formula & system & functional & remark & log10 of the Eyring rate per bond in s⁻¹ (80 °C, 1 mol/L of etchant) \\
\hline
aqueous-phase oxidation of Si(GeH$_3$)(OH)$_2$-GeH$_3$ (a cluster representing SiGe) at the Si-Ge bond by the ClO⁻ ion & 3 additional explicit water molecules, 1 M etchant, stepwise oxidation & ωB97M-V/C-PCM//B3LYP-D4 & this method missed its lab check; the change with temperature is unreliable; ωB97M-V's barriers for Ge and SiGe are far above those from measured etch rates & 5.5 \\